Simulation summary

- Ni<sub>3</sub>Ge<sub>2</sub>(0001) (R-3m), t<sub>film</sub> = 18.3 Å: DFT-HSE06 WF 4.71 eV
- Ba<sub>4</sub>GaO(100) (Pmn2<sub>1</sub>), t<sub>film</sub> = 10.6 Å: optB88-vdW average DOS within approximately ±0.2 eV of the Fermi level 0.536 states/eV per atom
- Rb<sub>2</sub>TaF<sub>2</sub>Br<sub>4</sub> (C2/m): DFT-PBEsol (remark: without LO-TO splitting) highest Γ-point phonon frequency 588 cm-1
- ordered Hf<sub>0.5</sub>Zr<sub>0.5</sub>S<sub>0.25</sub>Se<sub>1.75</sub> (P3m1), arsenic substituting for selenium (site 2 of 7), 1/28 substitution: TM (remark: doubtful: it includes the strain energy of another functional's geometry) ΔE<sub>sub</sub> 2.14 eV
- GdPtSi(110) (I4<sub>1</sub>md), t<sub>film</sub> = 11.6 Å: DFT-r2SCAN average DOS within approximately ±0.2 eV of the Fermi level 0.530 states/eV per atom, spin polarization near the Fermi level 9.89 %, maximum local spin moment 6.841 Bohr magnetons
- FeCu<sub>2</sub>Al<sub>4</sub> (I4/mmm): DFT (LDA) average DOS within approximately ±0.4 eV of the Fermi level 0.483 states/eV per atom
- Ti<sub>6</sub>Ta<sub>2</sub>Mo (P-3), neutral titanium-on-tantalum antisite defect, 27-atom supercell, referenced to the pure elements: PET-OMat-S (machine-learned potential) defect formation enthalpy ΔH<sub>f</sub> -0.06 eV
- PdNi<sub>2</sub>Zn<sub>3</sub> (P4/mmm): GAM (remark: doubtful: it includes the strain energy of another functional's geometry) formation enthalpy -0.34 eV/atom